DFT results

strontium indium tantalum oxide (Sr₂InTaO₆) in I4/m, #87 by PBEsol (remark: without LO-TO splitting) -> top optical phonon 815 cm⁻¹
palladium zinc lead oxide (PdZnPb₂O₆) in R3, #146 by SevenNet-0 (machine-learned potential) (remark: without LO-TO splitting) -> top optical phonon 467 cm⁻¹
aluminum niobium oxide (AlNbO₄) in Pbcn, #60, +2.4% biaxial strain in (001), no Poisson relaxation by PBEsol (remark: without LO-TO splitting) -> top optical phonon 789 cm⁻¹
FeAl in Pm-3m, -2% uniaxial strain along [001] by PBEsol (remark: without LO-TO splitting) -> top optical phonon 365 cm⁻¹